Simulation summary

- tetragonal strontium aluminum niobate (Sr<sub>2</sub>AlNbO<sub>6</sub>) (space group I4/m): r2SCAN (remark: doubtful) formation energy from the elements -3.3 eV/atom
- orthorhombic Mg<sub>2</sub>ZnSTe<sub>2</sub> (space group Imm2): PBEsol+D3 formation energy from the elements -0.8 eV/atom
- monoclinic cesium rubidium lead iodide (Cs<sub>3</sub>RbPb<sub>4</sub>I<sub>12</sub>) (space group Pm): MACE-MPA-0 (machine-learned potential) formation energy from the elements -1.2 eV/atom
- tetragonal sodium hexafluorotantalate (NaTaF<sub>6</sub>) (space group P4<sub>2</sub>/mcm): r2SCAN formation energy from the elements -3.5 eV/atom
- cubic Ti-Nb-Mo-Pt compound TiNbMoPt (space group F-43m): r2SCAN formation energy from the elements -0.5 eV/atom
- Ti3Mo2WB6 (space group C2): MS0 formation energy from the elements -0.7 eV/atom
- YMoGe (space group P4/nmm): LDA formation energy from the elements -0.6 eV/atom
- Nb2PdC (space group R-3m): optB88-vdW formation energy from the elements -0.5 eV/atom
- orthorhombic Pt-Rh-Zn compound Pt<sub>2</sub>RhZn (space group Pmm2): HSE06 (remark: doubtful: it includes the strain energy of another functional's geometry) formation energy from the elements -0.3 eV/atom
- trigonal lithium silver aluminum telluride (LiAg<sub>2</sub>Al<sub>3</sub>Te<sub>6</sub>) (space group P31m): WC formation energy from the elements -0.3 eV/atom
- orthorhombic WTi<sub>3</sub>CN (space group Amm2): SOGGA formation energy from the elements -0.9 eV/atom
- monoclinic scandium vanadate (ScVO<sub>4</sub>) (space group C2/m): r2SCAN formation energy from the elements -3.1 eV/atom
- Si4GePt3 (space group R3): MACE-MPA-0 (machine-learned potential) formation energy from the elements -0.2 eV/atom
- Sn₄SSeTe₂ (space group Pmm2): vdW-DF-C09 formation energy from the elements -0.4 eV/atom
- trigonal Pt-Al-Sn compound Pt<sub>9</sub>Al<sub>2</sub>Sn (space group P-3m1): SCAN+rVV10 formation energy from the elements -0.7 eV/atom
- HfTiLi (space group P4/nmm): vdW-DF-cx (remark: doubtful: it includes the strain energy of another functional's geometry) formation energy from the elements 0.2 eV/atom
- orthorhombic Nb-Au-Ag compound NbAuAg (space group Cmme): r2SCAN+SOC (remark: doubtful: it includes the strain energy of another functional's geometry) formation energy from the elements -0.1 eV/atom
- orthorhombic Sc-Ir-Ga compound ScIrGa<sub>2</sub> (space group Cmcm): LDA formation energy from the elements -0.8 eV/atom
- In3GaAl2Sb6 (space group Pmm2): mBEEF (remark: doubtful: it includes the strain energy of another functional's geometry) formation energy from the elements -0.2 eV/atom
- rhombohedral MgB<sub>2</sub>GeO<sub>6</sub> (space group R-3): LDA (remark: doubtful: it includes the strain energy of another functional's geometry) formation energy from the elements -2.7 eV/atom
- TiMnRhSi (space group F-43m): PET-OMat-S (machine-learned potential) formation energy from the elements -0.8 eV/atom
- ScPtZn (space group I4mm): PET-OMat-S (machine-learned potential) formation energy from the elements -0.9 eV/atom
- tetragonal Ca-Al-Nb-Ir compound CaAlNbIr<sub>2</sub> (space group I-4m2): revTPSS formation energy from the elements -0.5 eV/atom
- tetragonal InBSb<sub>2</sub> (space group P-4m2): TPSS (remark: doubtful: it includes the strain energy of another functional's geometry) formation energy from the elements 0.4 eV/atom
- rhombohedral Mg-Mn-Au-Sn compound MgMn<sub>3</sub>AuSn (space group R3m): N12 (remark: not the ground state; doubtful) formation energy from the elements 0.1 eV/atom
- monoclinic ordered Ta<sub>0.25</sub>Nb<sub>0.75</sub>Ga (space group Cm): r2SCAN+SOC formation energy from the elements -0.4 eV/atom
- tetragonal Mg<sub>4</sub>HgSeTe<sub>4</sub> (space group I-4): MS0 (remark: doubtful: it includes the strain energy of another functional's geometry) formation energy from the elements -0.9 eV/atom
- tetragonal RbNa<sub>2</sub>TeH (space group P4/mmm): r2SCAN formation energy from the elements -0.7 eV/atom
- tetragonal Ni-Cu-In compound Ni<sub>2</sub>CuIn (space group P4/mmm): PBEsol formation energy from the elements -0.1 eV/atom
- trigonal TiNbSi<sub>3</sub>C<sub>5</sub> (space group P3m1): MS2 (remark: doubtful: it includes the strain energy of another functional's geometry) formation energy from the elements 0.0 eV/atom
- monoclinic scandium titanium oxide (Sc<sub>2</sub>Ti<sub>2</sub>O<sub>7</sub>) (space group C2/m): r2SCAN formation energy from the elements -3.6 eV/atom
- tetragonal barium gold gallium germanide (BaAuGaGe<sub>2</sub>) (space group I-4m2): PET-MAD-S 1.6 (machine-learned potential) formation energy from the elements -0.5 eV/atom